When Zn_Si in ZrSi$_2$(021) (Si termination, depth 5.3 Å) (in the c < a < b setting) is calculated with rev-vdW-DF2, the signed vertical distance of Zn above the clean slab's top atoms is -5.30 Å, the off-centre displacement of the zinc atom is 0.03 Å, the shortest Zn–Si distance is 2.60 Å, the shortest Zn–Zr distance is 2.87 Å, the Zn Bader charge is -0.20 e and the maximum displacement of the host atoms is 0.10 Å. We ran rev-vdW-DF2 on Zn_Si in NiSi(010) (Ni/Si-terminated, site depth 1.6 Å) (b < a < c setting) and found that its signed vertical distance of Zn above the clean slab's top atoms is -1.65 Å, its off-centre displacement of the zinc atom is 0.12 Å, its shortest Zn–Ni distance is 2.38 Å, its shortest Zn–Si distance is 2.57 Å, its Zn Bader charge is 0.28 e and its maximum displacement of the host atoms is 0.23 Å. We ran rev-vdW-DF2 on Zn in place of one Ru atom 4.4 Å below the Ru(10-11) surface and found that its signed vertical distance of Zn above the clean slab's top atoms is -4.36 Å, its off-centre displacement of the zinc atom is 0.01 Å, its shortest Zn–Ru distance is 2.67 Å, its Zn Bader charge is 0.29 e and its maximum displacement of the host atoms is 0.06 Å. When Zn in place of one Si atom in the top plane of the Si/Ti-terminated TiSi(210) surface (axes b < c < a) is calculated with rev-vdW-DF2, the signed vertical distance of Zn above the clean slab's top atoms is 0.10 Å, the off-centre displacement of the zinc atom is 0.11 Å, the shortest Zn–Si distance is 2.44 Å, the shortest Zn–Ti distance is 2.61 Å, the Zn Bader charge is -0.73 e and the maximum displacement of the host atoms is 0.09 Å.